## Pd5Ag4 in I4/mmm
EAM (force field) results
V/N: 15.6 Å3/atom

## SrAg₆As₂ in P4/mmm, tetragonal, neutral strontium on the silver site (site 3 of 3), supercell of 36 atoms
optB88-vdW results
DOS near E_F (about ±0.4 eV): 0.329 states/eV per atom

## Mg4ZrZn5 in P4/mmm
r²SCAN results
a: 3.225 Å
unit-cell parameter c: 16.75 Å
density ρ: 4.911 g cm⁻³
mean nearest-neighbor separation: 2.819 Å
minimum nearest-neighbour distance: 2.807 Å

## MoPtPd, thin film exposing the (110) face, around 11 Å in thickness, indices relative to the ordered structure's axes, outermost Pd exchanged for Au
GGA-PBEsol results
calculated band gap: 0.00 eV

## orthorhombic zinc silicon nitride in Pna2₁, orthorhombic
DD-RSH-CAM results
calculated widest DOS gap near the Fermi level E_F: 5.662 eV
calculated occupied-unoccupied gap: 5.662 eV

## AgAu3GeSb3 in Pm-3m
PET-OMat-S (machine-learned potential) results
Voigt-Reuss-Hill Poisson ratio ν_VRH: 0.423

## HgZn₄S₂Te₃ in Cm, monoclinic, (010) surface, thickness t = 4.1 Å
PET-OMat-S (machine-learned potential) results
surface energy σ: 0.14 J/m²

## CaSc₂In₉ in P4/mmm, tetragonal, neutral calcium self-interstitial, 24-site supercell, all Δμ = 0 relative to the elemental phases
r²SCAN results
formation enthalpy: 1.97 eV

## MgBeSe₂ in Cm, monoclinic
r²SCAN results
remark: doubtful
conduction-band effective mass: 0.43 m_0

## Ba2Bi in I4/mmm, neutral Bi vacancy, 30-atom cell
GGA-PBEsol results
DOS near E_F (about ±0.4 eV): 0.909 states/eV per atom

## YMnFeGe2, (100) film, about 8 Å thick, with Cu for the outermost Mn
GGA-PBEsol results
DOS near E_F (about ±0.2 eV): 0.786 states/eV per atom
spin polarisation in the vicinity of the Fermi level: -14.54 %
maximum atom-resolved spin moment: 1.906 μ_B

## barium titanate in C222₁, orthorhombic, arsenic on the oxygen site (site 5 of 5), 1 of 18 replaced
HSE results
remark: doubtful: it includes the strain energy of another functional's geometry
substitutional energy: 7.40 eV